crystal, case, method, remark, result
amorphous In-Ga-Zn oxide (In:Ga:Zn = 1:3:6), "Ga atom (bonded to 4 O; 3.45 Å from the defect) at an O vacancy holding one H (charge -1; as H on metal; the missing O was bonded to 2 Ga and 2 Zn; nearest metals Zn at 1.8 Å, Zn at 2.2 Å, Ga at 2.7 Å, Ga at 3.1 Å and Ga at 3.4 Å)", LAK on r2SCAN geometries, "such values missed their lab check; a learned potential made the glass; it may ionize in a larger cell; metals trap two of the electrons, and in HSE06 such forms are almost never as stable as charge +1", quadrupole interaction constant C_Q of the ⁷¹Ga nucleus 18.5 MHz
amorphous Ga-Zn oxide (Ga:Zn = 1:1), "Ga atom (bonded to 4 O; 3.48 Å from the defect) at an O vacancy holding two H (charge 0; as two H on metals; the missing O was bonded to 2 Ga and 1 Zn; nearest metals Ga at 1.7 Å, Ga at 2.0 Å, Zn at 2.4 Å, Zn at 3.0 Å and Zn at 3.3 Å)", DFT (r2SCAN), such values missed their lab check; a learned potential made the glass, quadrupole interaction constant C_Q of the ⁷¹Ga nucleus 16.3 MHz; quadrupolar asymmetry parameter ηQ 0.62
a-InGaZnO (In:Ga:Zn = 3:2:1), "Ga atom (bonded to 5 O; 3.93 Å from the defect) at an O vacancy holding one H (charge +1; as H on metal; the missing O was bonded to 2 In and 2 Ga; nearest metals Ga at 1.8 Å, Ga at 2.1 Å, In at 2.5 Å, In at 2.6 Å and In at 3.6 Å)", LAK on r2SCAN geometries, such values missed their lab check; a learned potential made the glass, quadrupole interaction constant C_Q of the ⁷¹Ga nucleus -6.6 MHz
amorphous Ga-Zn oxide (Ga:Zn = 5:1), "Ga atom (bonded to 4 O at 1.77 to 1.88 Å), defect-free, quenched sample 7", LAK on r2SCAN geometries, such values missed their lab check; a learned potential made the glass, quadrupole interaction constant C_Q of the ⁷¹Ga nucleus -21.0 MHz
amorphous oxide of In and Ga in the atomic ratio 1:2, "Ga atom (bonded to 4 O; 3.53 Å from the defect) at an O vacancy with one H 3.4 Å away (charge +1; as H on metal; the missing O was bonded to 1 In and 3 Ga; the metals nearest to the vacant site are Ga at 1.8 Å, Ga at 2.0 Å, Ga at 2.2 Å, In at 2.7 Å and Ga at 3.3 Å)", DFT (r2SCAN), such values missed their lab check; a learned potential made the glass, quadrupole interaction constant C_Q of the ⁷¹Ga nucleus 26.6 MHz; quadrupolar asymmetry parameter ηQ 0.76
a-InGaZnO (In:Ga:Zn = 5:1:6), "Ga atom (bonded to 5 O; to 4 O without the defect; 2.43 Å from the defect) at interstitial H (charge +1; as a hydroxyl; nearest metals Ga at 2.4 Å, In at 2.6 Å, Zn at 2.9 Å, In at 3.1 Å and In at 3.2 Å)", LAK on r2SCAN geometries, such values missed their lab check; a learned potential made the glass, quadrupole interaction constant C_Q of the ⁷¹Ga nucleus -20.4 MHz
amorphous oxide of Ga and Zn in the atomic ratio 2:1, "Ga atom (bonded to 4 O; 3.65 Å from the defect) at an O vacancy holding one H (charge +1; as H on metal; the missing O was bonded to 2 Ga and 2 Zn; nearest metals Zn at 1.9 Å, Ga at 1.9 Å, Zn at 2.4 Å, Ga at 2.4 Å and Zn at 3.4 Å)", DFT (r2SCAN), "such values missed their lab check; a learned potential made the glass; the sign means little, as η is near 1", quadrupole interaction constant C_Q of the ⁷¹Ga nucleus -8.8 MHz; quadrupolar asymmetry parameter ηQ 0.94
a-InGaZnO (In:Ga:Zn = 4:1:1), "Ga atom (bonded to 4 O; 2.46 Å from the defect) at interstitial H (charge -1; as a hydroxyl; nearest metals In at 2.4 Å, Ga at 2.5 Å, In at 2.5 Å, In at 2.6 Å and Zn at 2.7 Å)", DFT (r2SCAN), "such values missed their lab check; a learned potential made the glass; it may ionize in a larger cell; metals trap two of the electrons, and in HSE06 such forms are almost never as stable as charge +1; includes a lasting rearrangement of the glass; the sign means little, as η is near 1", quadrupole interaction constant C_Q of the ⁷¹Ga nucleus -4.5 MHz; quadrupolar asymmetry parameter ηQ 0.97
amorphous In-Ga oxide (In:Ga = 1:5), "Ga atom (bonded to 4 O; to 5 O without the defect; 2.16 Å from the defect) at an O vacancy holding one H (charge +1; as H on metal; the missing O was bonded to 3 Ga; nearest metals Ga at 1.8 Å, Ga at 1.9 Å, Ga at 2.2 Å, Ga at 3.6 Å and Ga at 3.8 Å)", HSE06 on r2SCAN geometries, such values missed their lab check; a learned potential made the glass, quadrupole interaction constant C_Q of the ⁷¹Ga nucleus 12.5 MHz
amorphous In-Ga-Zn oxide (In:Ga:Zn = 1:2:1), "Ga atom (neighbours O at 1.86, 1.89, 1.98 and 2.07 Å; H at 1.65 Å; nearest metal Zn at 3.01 Å; 1.65 Å from the defect) at an O vacancy with one H 3.3 Å away (charge -1; as H on metal; the missing O was bonded to 2 Ga and 1 Zn; the metals nearest to the vacant site are In at 1.5 Å, Ga at 1.8 Å, Zn at 2.1 Å, In at 3.2 Å and Ga at 3.3 Å)", HSE06 on r2SCAN geometries, "such values missed their lab check; a learned potential made the glass; metals trap two of the electrons, and in HSE06 such forms are almost never as stable as charge +1", quadrupole interaction constant C_Q of the ⁷¹Ga nucleus -20.0 MHz; quadrupolar asymmetry parameter ηQ 0.63
a-InGaZnO (In:Ga:Zn = 2:3:1), "Ga atom (bonded to 4 O at 1.81 to 1.89 Å), quenched structure 5, no defects", r2SCAN with semicore states, "such values missed their lab check; a learned potential made the glass; the sign means little, as η is near 1", quadrupole interaction constant C_Q of the ⁷¹Ga nucleus 22.9 MHz
a-Ga2O3, "Ga atom (bonded to 4 O; 2.46 Å from the defect) at interstitial H (charge +1; as a hydroxyl; nearest metals Ga at 2.4 Å, Ga at 2.5 Å, Ga at 2.5 Å, Ga at 2.6 Å and Ga at 3.0 Å)", LAK on r2SCAN geometries, such values missed their lab check; a learned potential made the glass, quadrupole interaction constant C_Q of the ⁷¹Ga nucleus -7.6 MHz
amorphous In-Ga oxide (In:Ga = 1:1), "Ga atom (bonded to 4 O at 1.84 to 1.89 Å), defect-free, quenched sample 6", LAK on r2SCAN geometries, such values missed their lab check; a learned potential made the glass, quadrupole interaction constant C_Q of the ⁷¹Ga nucleus 17.5 MHz
a-InGaZnO (In:Ga:Zn = 1:4:1), "Ga atom (bonded to 4 O; 2.54 Å from the defect) at interstitial H (charge -1; as a hydroxyl; nearest metals Ga at 2.5 Å, Ga at 2.6 Å, In at 2.8 Å, Ga at 2.8 Å and Ga at 3.6 Å)", DFT (r2SCAN), "such values missed their lab check; a learned potential made the glass; metals trap two of the electrons, and in HSE06 such forms are almost never as stable as charge +1", quadrupole interaction constant C_Q of the ⁷¹Ga nucleus -20.1 MHz; quadrupolar asymmetry parameter ηQ 0.66
amorphous oxide of In and Ga in the atomic ratio 3:1, "Ga atom (bonded to 4 O; to 6 O without the defect; 2.98 Å from the defect) at interstitial H (charge -1; as H on metal; nearest metals In at 1.7 Å, In at 2.1 Å, In at 2.9 Å, Ga at 3.0 Å and In at 3.6 Å)", DFT (r2SCAN), such values missed their lab check; a learned potential made the glass; usually not the lowest form at this charge; includes a lasting rearrangement of the glass, quadrupole interaction constant C_Q of the ⁷¹Ga nucleus -25.0 MHz; quadrupolar asymmetry parameter ηQ 0.21
amorphous oxide of Ga and Zn in the atomic ratio 1:2, "Ga atom (bonded to 4 O; 3.89 Å from the defect) at interstitial H (charge +1; as a hydroxyl; nearest metals Ga at 2.3 Å, Zn at 2.4 Å, Ga at 2.4 Å, Ga at 2.6 Å and Zn at 2.7 Å)", HSE06 on r2SCAN geometries, such values missed their lab check; a learned potential made the glass, quadrupole interaction constant C_Q of the ⁷¹Ga nucleus 15.7 MHz
amorphous oxide of In and Ga in the atomic ratio 2:1, "Ga atom (bonded to 4 O at 1.80 to 1.89 Å) (the higher in coupling of 2 such), quenched structure 6, no defects", r2SCAN with semicore states, such values missed their lab check; a learned potential made the glass, quadrupole interaction constant C_Q of the ⁷¹Ga nucleus 23.3 MHz
amorphous InGaZnO4 (cooled at 3 K/ps), "Ga atom (bonded to 5 O; 3.16 Å from the defect) at an O vacancy with one H 3.4 Å away (charge -1; as H on metal; the missing O was bonded to 2 Ga and 2 Zn; the metals nearest to the vacant site are Zn at 1.3 Å, Zn at 1.6 Å, Ga at 2.3 Å, In at 2.8 Å and Ga at 3.2 Å)", HSE06 on r2SCAN geometries, "such values missed their lab check; a learned potential made the glass; it may ionize in a larger cell; metals trap two of the electrons, and in HSE06 such forms are almost never as stable as charge +1", quadrupole interaction constant C_Q of the ⁷¹Ga nucleus -10.5 MHz
amorphous In-Ga-Zn oxide (In:Ga:Zn = 1:3:2), "Ga atom (bonded to 4 O; to 5 O without the defect; 2.42 Å from the defect) at an O vacancy (charge +2; the missing O was bonded to 1 In, 2 Ga and 1 Zn; nearest metals In at 2.1 Å, Zn at 2.3 Å, Ga at 2.4 Å, Ga at 2.4 Å and In at 2.8 Å)", DFT (r2SCAN), such values missed their lab check; a learned potential made the glass, quadrupole interaction constant C_Q of the ⁷¹Ga nucleus -11.3 MHz; quadrupolar asymmetry parameter ηQ 0.60
a-InGaZnO (In:Ga:Zn = 2:1:1), "Ga atom (bonded to 4 O; 3.36 Å from the defect) at interstitial H (charge -1; as a hydroxyl; nearest metals Zn at 2.6 Å, Ga at 2.7 Å, In at 2.7 Å, In at 2.7 Å and Zn at 3.1 Å)", DFT (r2SCAN), "such values missed their lab check; a learned potential made the glass; it may ionize in a larger cell; metals trap two of the electrons, and in HSE06 such forms are almost never as stable as charge +1", quadrupole interaction constant C_Q of the ⁷¹Ga nucleus 16.0 MHz; quadrupolar asymmetry parameter ηQ 0.76